Crystal  Symmetry  System  Method  Remark  Isotropic ¹³⁷Ba hyperfine coupling a [MHz]  Axial ¹³⁷Ba hyperfine coupling b (A∥ = a + 2b) [MHz]
monoclinic HfO2  P2_1/c  Cu_i-Ba_Hf complex, charge 0, spin 1/2, about C1 symmetry, nucleus: Ba with 7 O at 2.35 to 2.62 Å, part of the defect, 3.13 Å from the atom with the most spin  DD-PBE0 on HSE06 geometries  the isotropic part lacks core polarization  -3.47  0.29